DFT results

* bare GaAs (110) substrate, B atom (bonded to 3 F, and to As of the surface) of intact adsorbed BF3, adsorbate coverage of 0.74 per nm²: PBEsol ΔSCF on r2SCAN+rVV10 geometries (remark: not checked against measurements) core-level B 1s binding-energy shift (relative to B bonded to 3 F in gaseous BF3) -4.68 eV